Calculated properties

Task: estimate the r2SCAN meta-GGA result for Ba2DyBiO6 in Fm-3m.
Answer: separation between the self-trapped electron level and the bottom of the conduction band 1.28 eV and self-trapping energy EST for electrons 0.38 eV

Task: estimate the r2SCAN meta-GGA result for tavorite-type lithium titanyl phosphate.
Answer: separation between the self-trapped electron level and the bottom of the conduction band 1.72 eV, self-trapping energy EST for electrons 0.76 eV and depth of the self-trapped electron level on Ti 1.72 eV

Q: What does r2SCAN meta-GGA give for monoclinic zinc molybdate?
A: The separation between the self-trapped electron level and the bottom of the conduction band is 0.58 eV, the self-trapping energy EST for electrons is 0.04 eV and the depth of the self-trapped electron level on Mo is 0.58 eV.

Task: estimate the r2SCAN meta-GGA result for TlMoO2(PO4) in Fddd.
Answer: separation between the self-trapped electron level and the bottom of the conduction band 1.75 eV, self-trapping energy EST for electrons 0.77 eV and depth of the self-trapped electron level on Mo 1.75 eV